Calculations on ordered Zr0.5Ti0.5O2 (Pmmm) (+2.4% axial strain in the [010] direction) with GGA-PBEsol yield a directional harmonic mean hole mass ⟨1/mh*⟩⁻¹ of 2.640 m0, an E_strained − E_unstrained of 7.285 meV per atom and an applied uniaxial stress (σ > 0 for tension) of 8.582 GPa.

With rev-vdW-DF2, we obtain for WAu4 (I4/m) a calculated bandgap of 0.00 eV.

Calculations on ordered Mg0.25Cd0.5Zn0.25S (P-42m) with GAM yield a static dielectric constant κ of 9.4.

With DFT-LDA, we obtain for Ti5CuNi2 (P42/mmc) (remark: doubtful: it includes the strain energy of another functional's geometry) an E_f of -0.14 eV/atom.

With PET-MAD-S 1.6 (machine-learned potential), we obtain for dicopper telluride (P2_1/c) (remark: doubtful: it includes the strain energy of another functional's geometry) a structural energy difference relative to the C2/m form of 83.01 meV per atom.

With AK13, we obtain for AlGa4NP4 (P1) a directional harmonic mean hole mass ⟨1/mh*⟩⁻¹ of 0.408 m0.

With r²SCAN, we obtain for ordered Zn0.4Hg0.6Se0.2Te0.8 (Immm) an electronic density of states near the Fermi level (within about 0.2 eV) of 0.427 states/eV per atom.

Calculations on Al2IrNi3Ti6 (P3m1) with AM05 yield a magnetic moment per atom of 0.00 μB per atom.

With GGA-PBEsol, we obtain for CdGaSc (P-6m2) (lattice parameters set to ScAgGa values) a calculated bandgap of 0.00 eV.

Calculations on C4MoTi2Zr2 (Cm) (biaxially strained by -4.5% in the (001) plane, cell otherwise fixed) with GGA-PBEsol yield a calculated bandgap of 0.00 eV.

With GGA-PBEsol, we obtain for MgSnH6 (R-3) (remark: doubtful: two programs disagree under PBEsol) a Poisson's ratio (Hill) of 0.113.

Calculations on Co2La6Pd (P-31m) with GGA-PBEsol yield an E_f of -0.16 eV/atom.

Calculations on ordered NaBa0.5Sr0.5BO3 (C2/m) (C2/m ordered phase, 60% dissimilar pairs) with HSE yield a calculated bandgap of 5.45 eV.

With r²SCAN, we obtain for Hf2MgO5 (Cmcm) (remark: doubtful) a directional harmonic mean hole mass ⟨1/mh*⟩⁻¹ of 1.050 m0.

With MS-B86bl, we obtain for Ca3Ga (P4/mmm) an atomic volume of 34.5 Å³ per atom.

Calculations on Ba2GaNbO6 (P4/mmm) (uniaxial ε_[100] = -2.4%, ε⊥ = 0) with GGA-PBEsol (remark: without LO-TO splitting) yield a highest-frequency Γ mode without LO–TO splitting of 695 cm-1.

With DFT-LDA, we obtain for BCu6Ti2 (Fm-3m) (lattice parameters set to Ti2Ir6B values) a magnetic moment per atom of 0.20 μB per atom.

With rVV10, we obtain for C4H3BrN2 (P2_1/c) (under an applied pressure of 2 GPa) an electron effective mass of 3.74 m0.

With r²SCAN, we obtain for ordered CdSe0.5Te0.5 (P3m1) a calculated direct band gap of 0.616 eV.

With SCAN, we obtain for Heusler Co2MnGa (Fm-3m) an electronic density of states near the Fermi level (within about 0.2 eV) of 0.620 states/eV per atom, a Fermi velocity averaged over the Fermi surface of 2.350 10⁵ m/s, a spin polarization near EF of 27.01 % and a max. atomic spin moment ms of 2.839 Bohr magnetons. In experiments on it, the ordered moment is 3 μB (L21, for Mn).

With GGA-PBEsol, we obtain for Ba5Pt2Sn (I4/mcm) an elastic stiffness coefficient c44 of 14.92 GPa, a Poisson's ratio (Hill) of 0.322, a longitudinal wave speed cL in a polycrystal of 2.532 km s⁻¹, an aggregate shear-wave velocity VS of 1.297 km s⁻¹ and a θD from elastic constants of 132.2 K.

Calculations on CsCl-type RuV with r²SCAN yield a bulk elastic modulus of 273 GPa.

With rev-vdW-DF2, we obtain for S6Sn2Ti (P-31m) an atomic volume of 21.9 Å³ per atom.

Calculations on CoNi5Pd (Imm2) with PET-OMat-S (machine-learned potential) yield a Hill shear modulus of 85.19 GPa, a VRH Young's modulus of 221.5 GPa, a Poisson's ratio (Hill) of 0.300, a longitudinal wave speed cL in a polycrystal of 5.612 km s⁻¹, an aggregate shear-wave velocity VS of 3.000 km s⁻¹ and a θD from elastic constants of 442.0 K.

Calculations on LaO4ScSr (I4mm) with HSE (remark: doubtful: it includes the strain energy of another functional's geometry) yield an E_f of -3.42 eV/atom.

With PET-OMat-S (machine-learned potential), we obtain for Co4FeSn5 (P4/mmm) a bulk elastic modulus of 116 GPa.

With MACE-MPA-0 (machine-learned potential), we obtain for FePd6Ru (P4/mmm) (remark: without LO-TO splitting) a highest-frequency Γ mode without LO–TO splitting of 200 cm-1.

Calculations on Cu2Sn2PBi3 (C2) with SOGGA (remark: doubtful: it includes the strain energy of another functional's geometry) yield an E_f of 0.17 eV/atom.

With HSE12, we obtain for CoNiZr4 (I422) an atomic volume of 18.3 Å³ per atom.

With GGA-PBEsol, we obtain for URuB4 (Cmmm) (+1% uniaxial strain along [001]) an electronic density of states near the Fermi level (within about 0.4 eV) of 0.934 states/eV per atom, an E_strained − E_unstrained of 1.180 meV per atom and an applied uniaxial stress (σ > 0 for tension) of 3.612 GPa.

Calculations on In2O2ScSi (C2/c) (under an applied pressure of 1 GPa) with r²SCAN yield an electronic density of states near the Fermi level (within about 0.4 eV) of 0.228 states/eV per atom.

Calculations on ordered MoSSe0.5Te0.5 (P2_1/m) with BEEF-vdW yield an electronic density of states near the Fermi level (within about 0.4 eV) of 0.310 states/eV per atom.